Simulation summary

Ge2N4Si (R3m, No. 160) was studied in r2SCAN, where its calculated energy band gap equals 2.4 eV.
Within HSE06@PBE, InGaO3 (R3c) (-1.5% biaxial strain in the (11-20) plane) is found to have a calculated energy band gap of 3.1 eV. Experimentally, unstrained InGaO3 (β-Ga2O3 type, C2/m) has a band gap of 3.3 eV (approximate).
Within HSE06, O4TaV (P2/m, No. 10) (remark: not the ground state) is found to have a calculated energy band gap of 2.0 eV.
Mo3Te8W (Imm2, No. 44) was studied in r²SCAN+rVV10, where its calculated energy band gap equals 0.9 eV.
Within GW (G0W0@PBE), calcite-type GaBO3 (R-3c) is found to have a calculated energy band gap of 6.7 eV.
SnGeO4 (Cmmm) (+1.6% uniaxial strain along [100], other dimensions held) was studied in HSE06@PBE, where its calculated energy band gap equals 2.1 eV.
BaSrCu4O4 (I-4m2) was studied in PBEsol, where its calculated energy band gap equals 1.6 eV.
Within LDA (VWN), YbAu2In (Fm-3m) (-0.75% biaxial strain in the (111) plane) is found to have a calculated energy band gap of 0.0 eV.